DFT results

[r²SCAN+rVV10] bare Ru(0001), surface Ru atom (bonded to 9 Ru, and to C of the adsorbate; level with the adsorbate-free surface's top heavy atom) beside intact adsorbed 3-hexyne, coverage 0.99 per nm²: shortest Ru–Ru bond = 2.59 Å, upper end of the Ru–Ru bond-length range = 2.75 Å, Ru(surface)-C(adsorbate) bond distance = 2.17 Å